* C7H13Cl2Mo2NO6 (P-1): HSE06 theoretical VBM–CBM gap 3.33 eV
* orthorhombic CuF<sub>4</sub>Sr (Cmc2<sub>1</sub>): r2SCAN C<sub>11</sub> 151 GPa, C<sub>12</sub> 66.2 GPa, C<sub>13</sub> 67.2 GPa, C<sub>22</sub> 92.6 GPa, C<sub>23</sub> 51.0 GPa, C<sub>33</sub> 84.5 GPa
* monoclinic Mg<sub>2</sub>Y<sub>3</sub>Zn<sub>2</sub> (C2/m): r2SCAN C<sub>44</sub> 22.4 GPa, C<sub>55</sub> 18.6 GPa, C<sub>66</sub> 36.0 GPa, C<sub>15</sub> -12.5 GPa, C<sub>25</sub> 9.3 GPa, C<sub>35</sub> 4.6 GPa
* BrCsI<sub>2</sub>Sn perovskite (P4/mmm): r2SCAN+rVV10 energy spacing of the two uppermost valence bands 2.26 eV
* Zr6C2NS3 (C2/m): r2SCAN per-atom electron population of the occupied S(3p) states 4.7, normalized first moment of the occupied S 3p projected density of states about E<sub>F</sub> -5.37 eV
* orthorhombic AuCu<sub>4</sub>Ga (Pmmn): r2SCAN mean Bader basin volume V<sub>Bader</sub> of Cu 11.8 Å³, mean Bader basin volume V<sub>Bader</sub> of Au 18.5 Å³, mean Bader basin volume V<sub>Bader</sub> of Ga 12.6 Å³
* hexagonal Fe<sub>6</sub>Ge<sub>6</sub>Nb (P6/mmm): r2SCAN average interband contribution to Im(ε) in the 800–2500 nm range 34
* orthorhombic Nb<sub>15</sub>W (Cmmm): r2SCAN reflectance at 450 nm 58 %, reflectance at 550 nm 55 %, reflectance at 633 nm 56 %, reflectance at 650 nm 56 %
* triclinic FeO<sub>6</sub>Sr<sub>2</sub>Te (P-1): r2SCAN+U mean Bader basin volume V<sub>Bader</sub> of Sr 16.0 Å³, mean Bader basin volume V<sub>Bader</sub> of Fe 9.1 Å³, mean Bader basin volume V<sub>Bader</sub> of Te 8.2 Å³, mean Bader basin volume V<sub>Bader</sub> of O 13.1 Å³
* monoclinic AgInW<sub>2</sub>O<sub>8</sub> (silver indium tungstate) (C2/c): r2SCAN C<sub>46</sub> -18.3 GPa
* tetragonal Pd<sub>2</sub>RuY<sub>3</sub> (P4/mmm): r2SCAN volume-normalized absorption cross section of a small nanosphere in water (400–700 nm) 25 μm²/μm³, volume-normalized absorption cross section of a small nanosphere in water (700–1350 nm) 5.4 μm²/μm³
* triclinic CuH<sub>10</sub>O<sub>16</sub>P<sub>4</sub> (P-1): r2SCAN+U+rVV10 main component V<sub>zz</sub> of the EFG tensor at Cu -17.9 ×10²¹ V/m², EFG asymmetry (Cu) 0.12, absolute value of the nuclear quadrupole coupling constant of copper 95.0 MHz, highest NQR transition frequency for Cu 47.6 MHz